| Formula | Space group | Method | E<sub>f</sub> [eV atom⁻¹] |
|---|---|---|---|
| Sb<sub>4</sub>Te<sub>2</sub>Se | R-3m, No. 166 | r2SCAN+rVV10 | -0.14 |